Simulation summary

compound & space group & system & functional & remark & surface energy γ [J m⁻²] \\
\hline
(010) Hg1 Te3 Zn2 surface & Cc, No. 9 & 13.2 Å thin film & PBEsol+D3(BJ) & doubtful: it includes the strain energy of another functional's geometry & 0.52 \\
(100) C1 Ge1 Y3 surface & Cmcm, No. 63 & 7.4 Å thin film & DFT (LDA) & doubtful: it includes the strain energy of another functional's geometry & 1.34 \\
(001) Nb2 Ti1 surface & I4/mmm, No. 139 & 9.6 Å thin film & DFT-PBEsol & - & 2.59 \\
CdHgS2 & Pmc21 & (010) surface, 14.3 Å film & r²SCAN+rVV10 & - & 0.35 \\
(101) Mg1 Ni2 Sc3 surface & P4/mmm, No. 123 & 9.1 Å thin film & SevenNet-l3i5 (machine-learned potential) & - & 1.15 \\
(100) Ba1 Fe1 P2 W1 surface & I-4m2, No. 119 & 3.8 Å thin film & PET-OMat-S (machine-learned potential) & - & 1.22 \\
(001) Cu1 La1 Zr1 surface & Cmcm, No. 63 & 4.9 Å thin film & DFT (r2SCAN) & - & 1.16 \\
Sn3AsTe2 & C2/m & (001) surface, 19.7 Å film & WC & doubtful: it includes the strain energy of another functional's geometry & 0.29 \\